formula & symmetry & case & method & result \\
\hline
Mn3FeCo2Ni6 & Pmm2 & - & PBEsol+DMFT & largest lasting moment of a d shell in the paramagnet 3.132 μB; largest instantaneous moment of a d shell 3.396 μB \\
monoclinic Na$_2$VS$_2$F & C2/m & at 16 GPa & PBEsol+DMFT & largest lasting moment of a d shell in the paramagnet 0.592 μB; largest instantaneous moment of a d shell 1.956 μB; mass enhancement of the quasiparticles 1.591 \\